First-principles data

[one-shot HSE06 on r2SCAN+rVV10 orbitals and geometries] a free-standing (100) film of 7 cation layers cut from antipolar orthorhombic (Pbca) HfO2, indexed on a 10.0 × 5.2 × 5.0 Å cell, bare (remark: not checked against measurements; the k-mesh can miss a band edge): IE (higher-E_vac face) = 8.19 eV, IE (lower-E_vac face) = 7.97 eV, electron affinity (E_vac − EC), higher-E_vac face = 2.69 eV, χ (surface with lower E_vac) = 2.47 eV, computed band gap (counting any surface states) = 5.50 eV
[r2SCAN+rVV10] Pca2_1 Hf0.5Zr0.5O2 (111) slab in vacuum (5 cation layers), 3 NH3 adsorbed for every 45 Å² of each face, alternately stacked Hf and Zr planes, polar direction parallel to c (remark: the same calculation in HSE06 missed its lab check; sensitive to the arrangement of H; the k-mesh can miss a band edge): IE from the bulk valence band edge (P⁺ face) = 3.93 eV, ionization energy from the bulk VBM at the negative polar surface = 5.27 eV
[r2SCAN+rVV10] freestanding (101)-oriented tetragonal ZrO2 (P42/nmc) thin film with a thickness of 6 cation layers, clean (1×2) slab, indexed to a 3.6 Å × 3.6 Å × 5.2 Å cell (remark: the same calculation in HSE06 missed its lab check; the k-mesh can miss a band edge): ionisation energy from the bulk band edge (mean of both faces) = 7.53 eV
[HSE06 on r2SCAN+rVV10 geometries] isolated TiO2(112) slab of 6 cation layers cleaved from bulk anatase (I41/amd), surface loading of 2 H2O for every 29 Å² of each face (remark: not checked against measurements; sensitive to the arrangement of H; the k-mesh can miss a band edge): E_vac − E_VBM averaged over both surfaces = 7.33 eV, electron affinity averaged over both surfaces = 3.48 eV, computed band gap (counting any surface states) = 3.84 eV